DFT results

r²SCAN predicts that Sc on Mg's site in rutile MgF2 (P42/mnm) has a unpaired electrons (charge +1) of 0.0, a unpaired electrons (charge 0) of 1 and a local moment on the Sc atom (charge 0, in its PAW sphere) of 0.80 μB.
r²SCAN predicts that interstitial Ar in ferroelectric LiTaO3 (R3c) (remark: the spin is unsure; a lower state may be missing; the guest may have taken a host atom's site) has a unpaired electrons (charge +4) of 0.0, a unpaired electrons (charge +3) of 1, a unpaired electrons (charge +2) of 0.0, a unpaired electrons (charge 0) of 0.0 and a local moment on the Ar atom (charge +3, in its PAW sphere) of 0.00 μB.
r²SCAN predicts that antimony on the boron site in zinc-blende BP has a unpaired electrons (charge +2) of 0.0, a unpaired electrons (charge +1) of 1, a unpaired electrons (charge 0) of 0.0 and a local moment on the Sb atom (charge +1, in its PAW sphere) of 0.04 μB.
r²SCAN predicts that arsenic on the magnesium site in MgO has a unpaired electrons (charge +3) of 0.0, a unpaired electrons (charge +1) of 0.0, a unpaired electrons (charge 0) of 1, a unpaired electrons (charge -1) of 0.0, a unpaired electrons (charge -2) of 1 and a unpaired electrons (charge -3) of 0.0.